formula	space group	theory	formation energy per atom [eV per atom]
Mo2V4Ge3C3	C2/c	DFT (r2SCAN)	-0.4
GaOCl (gallium oxychloride)	Pmmn	r²SCAN+rVV10	-1.8
ordered Cs0.5Rb0.5O2	C2/m	DFT (r2SCAN)	-0.9
HfNiCl6	P-31c	r²SCAN+U+rVV10	-1.7
Ti2V2C3	C2/m	DFT (r2SCAN)	-0.7
C12H15N5O8	P-1	r²SCAN+rVV10	-0.5
Cu3Ba2As4	Ibam	DFT (r2SCAN)	-0.7
AlAu3Mn2	Cmmm	DFT (r2SCAN)	-0.3
Sn2V3Nb3	R32	DFT (r2SCAN)	-0.1
PuHgTl2S4	P2/m	r²SCAN+rVV10	-0.9
PaAcBa2N4	P2/m	DFT (r2SCAN)	-1.3
InTi2HfB	P4/mmm	DFT (r2SCAN)	-0.5